TaPCl10 (P-1) / r2SCAN+rVV10 / electron mass (at 14° from b) 1.1 m_e / electron mass (at 25° from the normal to the bc plane) 2.2 m_e / electron mass (at 19° from the normal to the ab plane) 5.5 m_e
InCr₃Te₃ (#176) / r²SCAN / electron mass (in the ab plane) 0.40 m_e / electron mass (along c) 0.88 m_e
BS (boron monosulfide) (#164) / r2SCAN+rVV10 / electron mass (in the ab plane) 0.37 m_e / electron mass (along c) 0.99 m_e
Li₂CrHf₂S₆ (#12) / r²SCAN / electron mass (along b) 0.54 m_e / electron mass (at 9° from [101]) 0.96 m_e / electron mass (at 7° from [10−1]) 2.8 m_e
C24H36N2NiO8 (P1) / r2SCAN+rVV10 / electron mass (along a) 27 m_e
Fe(TeO₃)F (#14) / r2SCAN+U / electron mass (along a) 5.3 m_e / electron mass (along b) 37 m_e
C10H12O4N2 (P-1) / r2SCAN+rVV10 / electron mass (at 15° from [110]) 2.1 m_e / electron mass (at 24° from a) 4.6 m_e / electron mass (at 2° from the normal to the ab plane) 32 m_e
NiNpMoO₆ (#163) / r2SCAN+U / electron mass (in the ab plane) 4.1 m_e / electron mass (along c) 2.4 m_e